DFT results

beta-ThNi2P2
functional: r²SCAN
volume: 15.1 Å^3/atom

WHfSSe3 (space group P3m1)
functional: PBE+D3(BJ)
volume: 21.2 Å^3/atom

Rb2NiBi2 (space group Cmcm)
functional: GGA-PBE
volume: 37.2 Å^3/atom

Li2TaNbO6 (space group R3), at 8 GPa
functional: MACE-MPA-0+D3(BJ) (machine-learned potential)
volume: 10.1 Å^3/atom

Sc2TaBiN4 (space group P-6m2), +1.5% uniaxial strain along [1-100]
functional: GGA-PBE
volume: 12.5 Å^3/atom

MgCdHg3Se5 (space group Imm2)
functional: PET-OMat-S (machine-learned potential)
volume: 29.8 Å^3/atom

GeSnSSe (space group P4/mmm)
functional: DFT-LDA
volume: 22.2 Å^3/atom

Na6Cl5I (space group Cmmm), +1.5% biaxial strain in the (001) plane
functional: PET-MAD-S 1.6 (machine-learned potential)
volume: 24.6 Å^3/atom